Simulation summary

We ran PBEsol on MgCdSeTe (No. 123) and found that its near-Fermi-level density of states (DOS, window half-width ≈ 0.2 eV) is 0.152 states/eV per atom and its ⟨vF⟩ is 5.764 10⁵ m/s.

When magnesium metaniobate (MgNb2O6) (No. 136) is calculated with PBE, the a is 4.771 angstrom, the c-axis lattice parameter is 9.218 angstrom, the density is 4.845 g/cm3 and the average distance from each atom to its closest neighbor is 2.000 angstrom. Experiment gives MgNb2O6 (columbite, Pbcn) a density of 5.04 g/cm³.

We ran r2SCAN+rVV10 on TaSbO5 (No. 65) and found that its E_form is -2.02 eV atom⁻¹.

We ran r²SCAN on MnCo2 (P-3m1) and found that its calculated E_gap is 0.00 eV.

When ScMg4RbAs4 (No. 10) (+3% biaxial strain in the (001) plane, other dimensions held) is calculated with PBEsol, the harmonic average of the effective mass of holes over crystal directions is 0.225 m_e, the E_strain is 14.71 meV/atom and the average in-plane stress (tensile positive) is 3.188 GPa.

We ran r²SCAN on low cristobalite (silicon dioxide) (remark: doubtful: it includes the strain energy of another functional's geometry) and found that its E_form is -2.93 eV atom⁻¹. Experiment gives SiO2 (P41212) a formation enthalpy of -215.95 kcal/mol (β-cristobalite, 298 K, low-temperature form, below 523 K).

When boron antimonide (BSb) (No. 139) is calculated with PBEsol (remark: doubtful), the near-Fermi-level density of states (DOS, window half-width ≈ 0.4 eV) is 0.416 states/eV per atom.

When a sheet of ZrPtS4 (+1.6% uniaxial strain along a shortest lattice vector, other dimensions held) is calculated with PET-OMat-S+D3(BJ) (machine-learned potential), the E_strain is 2.369 meV/atom and the uniaxial membrane stress (negative in compression) is 1.353 N/m.

When TaMo3S6Se2 (Pm) is calculated with PBE+D3(BJ), the E_form is -0.96 eV atom⁻¹.

When Al3ScO6 (No. 8) (+3.6% biaxial strain in the (100) plane, other dimensions held) is calculated with WC, the electron effective mass m* is 0.45 m_e.

We ran MACE-MPA-0 (machine-learned potential) on BaSiSb2 (No. 156) (remark: without LO-TO splitting) and found that its top zone-centre optical mode is 315 cm⁻¹.

When SrLaAlO4 (I4mm) is calculated with PBEsol, the a is 3.755 angstrom, the c-axis lattice parameter is 12.42 angstrom, the density is 6.021 g/cm3 and the average distance from each atom to its closest neighbor is 2.076 angstrom. In experiments on SrLaAlO4 (tetragonal, I4/mmm), the density is 5.93 g/cm³.

When MoW2NbTe8 (No. 156) (at 4 GPa) is calculated with r²SCAN, the calculated E_gap is 0.00 eV.

We ran PET-OMat-S (machine-learned potential) on V2NbHfO8 (No. 12) (+2.4% biaxial strain in the (100) plane) and found that its E_strain is 11.54 meV/atom and its average in-plane stress (tensile positive) is 6.597 GPa.

When Sr2TiRuO6 (I4/m) (+2.4% biaxial strain in the (001) plane) is calculated with SevenNet-0 (machine-learned potential), the E_strain is 9.826 meV/atom and the average in-plane stress (tensile positive) is 5.178 GPa.

When L12 AlCu3 (No. 221) is calculated with r²SCAN, the near-Fermi-level density of states (DOS, window half-width ≈ 0.2 eV) is 0.290 states/eV per atom, the ⟨vF⟩ is 10.75 10⁵ m/s and the E − E(Pmmm) is -32.31 meV/atom.